DFT results

r2SCAN meta-GGA run on Ca2ZrTiGe2O10 (P-1) finished: LTC in the direction of easiest heat flow at 300 K from the phonon Boltzmann equation at the r2SCAN level = 3.75 W m-1 K-1
r2SCAN meta-GGA run on SbSe2 (C2/m) finished: high-frequency dielectric constant ε∞ (r2SCAN) = 12.56
Meep, on r2SCAN run on AuCu3-type YIn3 (Pm-3m) finished: wire-grid polarizer extinction ratio at 248 nm = 23.6 dB, wire grid polarizer transmission (248 nm) = 51 %
r2SCAN+U run on Cs2V5O13 (I4mm) finished: V/N = 18 Å^3/atom
an optimally tuned hybrid with spin-orbit coupling run on Cd4Te3Se (Pmm2) finished: computed bandgap energy = 1.5 eV
phonons alone in r2SCAN, at 300 K run on AlB2-type NbB2 (P6/mmm), spin-orbit: if heavy finished: phonon-limited electrical resistivity at 300 K = 9.96 micro-ohm cm, electron mean free path λ at 300 K (r2SCAN, with any SOC correction) = 6.6 nm; vs measured: resistivity = 32 μΩ cm (hexagonal)
r2SCAN meta-GGA run on Y9Al5S21 (R3) finished: magnetic moment = 0.0 μ_B/atom
r2SCAN, from the optical spectrum run on TbMgPd (P-62m) finished: Drude plasma frequency = 3.43 eV